Calculated properties

We ran r²SCAN on a S-on-N substitution (next to 6 Hf) in TiZrHf2N4 (space group P3m1) (1 in 16) (remark: doubtful) and found that its substitution energy is 2.78 eV. When a Ga-on-Si substitution (site 2 of 3) in VSiC2 (space group P3m1) (1 in 12) is calculated with MACE-MPA-0 (machine-learned potential), the substitution energy is 0.94 eV. We ran HSE on a Zr-on-Hf substitution (site 1 of 3) in Hf5ScC6 (space group C2/m) (1 in 20) (remark: doubtful: it includes the strain energy of another functional's geometry) and found that its substitution energy is 0.13 eV. We ran rVV10 on I substituting for S (site 2 of 2) in 3R-MoS2 (space group R3m) (1 in 32) and found that its substitution energy is 2.08 eV. We ran PET-MAD-S 1.6 (machine-learned potential) on a Ba-on-Sr substitution in LaSrSi4 (space group I-4m2) (1 in 9) and found that its substitution energy is 0.22 eV. We ran PET-MAD-S 1.6 (machine-learned potential) on a P-on-B substitution (site 1 of 3) in YB4 (space group P4/mbm) (1 in 32) and found that its substitution energy is 3.58 eV. We ran SevenNet-l3i5 (machine-learned potential) on a Cl-on-S substitution (site 1 of 3) in SnPb5S3Se3 (space group Pmm2) (1 in 12) and found that its substitution energy is -0.64 eV. When a Pb-on-Mg substitution in Heusler InNi2Mg (1 in 8) is calculated with GGA-PBEsol (remark: doubtful), the substitution energy is 1.17 eV.